| compound | symmetry | case | method | result |
|---|---|---|---|---|
| LiAlPI | No. 186 | -1% isotropic strain within the (0001) plane | DFT-PBEsol | lattice constant a 4.208 Å; lattice constant c 13.23 Å; density 3.140 g/cm³; mean distance to the nearest neighbour 2.413 Å; shortest distance from Li to its first shell of neighbours 2.434 Å; longest distance from Li to its first shell of neighbours 2.434 Å |
| ScAu₂CrO₄ | No. 164 | - | DFT-PBE | lattice constant a 3.158 Å; lattice constant c 12.26 Å; density 8.704 g/cm³; mean distance to the nearest neighbour 2.067 Å |
| InGaO3 | R3c | - | DFT-PBEsol | lattice constant a 5.261 Å; lattice constant c 13.80 Å; density 7.003 g/cm³; mean distance to the nearest neighbour 1.978 Å; shortest distance from In to its first shell of neighbours 2.114 Å; longest distance from In to its first shell of neighbours 2.250 Å |
| PVO4 | Cmmm | -1.2% biaxial strain in the (001) plane | DFT-PBEsol | lattice constant a 6.090 Å; lattice constant b 6.189 Å; lattice constant c 2.686 Å; density 4.786 g/cm³; mean distance to the nearest neighbour 1.731 Å; shortest distance from O to its first shell of neighbours 1.643 Å |
| ordered Cd₀.₅Zn₀.₅Te | No. 156 | +0.75% isotropic strain within the (0001) plane | DFT-PBE | lattice constant a 4.543 Å; lattice constant c 7.425 Å; density 5.418 g/cm³; mean distance to the nearest neighbour 2.736 Å; shortest distance from Te to its first shell of neighbours 2.683 Å; longest distance from Te to its first shell of neighbours 2.859 Å |
| La2CoCuSb4 | P-4m2 | - | DFT-PBE | lattice constant a 4.445 Å; lattice constant c 10.09 Å; density 7.389 g/cm³; mean distance to the nearest neighbour 2.918 Å |
| ordered TiGa₀.₅Al₀.₅ | No. 65 | -1.5% isotropic strain within the (100) plane | DFT-PBEsol | lattice constant a 5.634 Å; lattice constant b 7.836 Å; lattice constant c 2.757 Å; density 5.251 g/cm³; mean distance to the nearest neighbour 2.757 Å; shortest distance from Ga to its first shell of neighbours 2.757 Å |
| NaAgCl₂ | No. 123 | - | DFT-PBEsol | lattice constant a 3.892 Å; lattice constant c 5.487 Å; density 4.031 g/cm³; mean distance to the nearest neighbour 2.744 Å; shortest distance from Na to its first shell of neighbours 2.744 Å; longest distance from Na to its first shell of neighbours 2.752 Å |
| Li₂I₃ | No. 167 | - | DFT-PBEsol | lattice constant a 7.408 Å; lattice constant c 18.15 Å; density 4.558 g/cm³; mean distance to the nearest neighbour 2.834 Å; shortest distance from Li to its first shell of neighbours 2.834 Å; longest distance from Li to its first shell of neighbours 3.324 Å |
| Pd₆Ge₂Si | No. 174 | -3.6% isotropic strain within the (0001) plane | DFT-r2SCAN | lattice constant a 6.368 Å; lattice constant c 3.748 Å; density 10.24 g/cm³; mean distance to the nearest neighbour 2.455 Å; shortest distance from Si to its first shell of neighbours 2.377 Å; longest distance from Si to its first shell of neighbours 2.601 Å |
| ZrTaNb₄N₆ | No. 156 | +1.5% isotropic strain within the (0001) plane | DFT-PBEsol | lattice constant a 3.025 Å; lattice constant c 16.43 Å; density 9.282 g/cm³; mean distance to the nearest neighbour 2.205 Å; shortest distance from Nb to its first shell of neighbours 2.181 Å; longest distance from Nb to its first shell of neighbours 2.234 Å |
| Pt₂Ge₃ | No. 62 | +0.8% axial strain in the [001] direction | DFT-r2SCAN | lattice constant a 16.35 Å; lattice constant b 3.452 Å; lattice constant c 6.255 Å; density 11.44 g/cm³; mean distance to the nearest neighbour 2.505 Å; shortest distance from Ge to its first shell of neighbours 2.495 Å |